{"formula": "wurtzite AlN", "sg": "P63mc", "case": "Li on Al's site next to S on N's site, charge 0, spin 1/2, about Cs symmetry, nucleus: Al with 4 N at 1.89 to 1.90 Å, 1.89 Å from the atom with the most spin", "xc": "PBEsol on HSE06 geometries", "²⁷Al nuclear quadrupole coupling constant (NQCC) [MHz]": 3.36, "atomic spin population (Voronoi partitioning) [electrons]": -0.001}
{"formula": "gas-phase oxygen atom transfer reaction Co(CH₂CHCH₂)(CO)₂ + N₂O → CoO(CH₂CHCH₂)(CO)₂ + N₂", "xc": "r2SCAN-D4//ωB97X-D3(BJ)", "remark": "the same calculation in ωB97M-V missed its lab check on activation energies; a far lower saddle may exist", "298 K activation enthalpy for the triplet channel measured from the separated-reactant asymptote [kJ/mol]": 114.5}
{"formula": "wurtzite GaN", "sg": "P63mc", "case": "B on Ga's site next to interstitial Be, charge 0, C1 but nearly Cs symmetry, local vibrational mode: the 2nd highest of 13", "xc": "RPBE at r2SCAN's lattice", "harmonic vibrational wavenumber [cm⁻¹]": 1000}
{"formula": "p(2×2)-O on Ru(0001) at a quarter monolayer in hcp hollows", "case": "gain peak (mostly the up-and-down vibration of H bonded to three Ru) in the infrared difference spectrum (after less before, reacting groups only, field normal to the surface, 20 cm-1 line width) of the step MeOH → OMe* + H* (MeOH dissociates at a bond to H), A_cell = 1.0 nm²", "xc": "r2SCAN+rVV10", "remark": "such values missed their lab check in r2SCAN+rVV10; the product may have lower forms", "ω_harm [cm⁻¹]": 1189}
{"formula": "chlorinated α-Al2O3(0001), with 5.1 terminal Cl and 5.1 bridging OH per nm²", "case": "etch step *AlCl + HCl(g) → *AlCl-Cl + H (on 1 O) (HCl splitting its H-Cl bond), 1.37 nm² cell", "xc": "r2SCAN+rVV10", "remark": "not checked against measurements", "reactant adsorption energy (negative if bound) [eV]": -0.20, "reaction energy ΔEr (product relative to isolated reactants) [eV]": -0.06, "ΔE of the same dissociation, separated reactants to lowest-energy product found, bonding not necessarily as in the equation [eV]": -0.18}
{"formula": "antiparallel CdI₂-type ZnI₂ bilayer, sliding path from AbC AcB stacking to AbC BaC stacking", "case": "sites labeled bottom to top, uppercase for anions and lowercase for cations", "xc": "optB86b-vdW", "remark": "the same calculation in r2SCAN+rVV10 missed its lab check; sensitive to the choice of valence shells", "shear domain wall width (Frenkel-Kontorova model) [nm]": 2.87}
{"formula": "a-SiO₂ with OH coverage of 4.1 nm⁻²", "case": "C atom (in a molecule with no bond to the surface; bonded to 2 H, N and C) of intact adsorbed HNEtMe, adsorbate coverage of 0.69 per nm²", "xc": "PBEsol ΔSCF on r2SCAN+rVV10 geometries", "remark": "not checked against measurements; one small patch, and a learned potential made the glass; the surface is metastable, as it has a lower form; at best metastable, as a reacted form is lower", "core-level C 1s binding-energy shift (relative to C bonded to 2 H, N and C in gaseous HNEtMe) [eV]": 0.05}
{"formula": "Si(100)-(2×1), with one Cl on each dimer atom", "case": "etch step (*Ge)(*Si)(*SiCl)SiCl + Cl(g) → (*Si)(*SiCl)SiCl2 + *Ge• (Cl• breaking the Si-Ge back bond, from the Si side; Ge in place of one of the site's Si neighbours), 1.18 nm² cell", "xc": "rev-vdW-DF2//r2SCAN+rVV10", "remark": "r2SCAN+rVV10 missed its lab check on barriers; its electronic state is in doubt; other bonds change too; semilocal DFT tends to lower or remove radicals' barriers; the etchant has already bound at the start; the path was followed in a higher electronic state; the saddle covers only part of the step; the saddle may be that of another motion", "reverse activation barrier, Ea,rev [eV]": 1.27}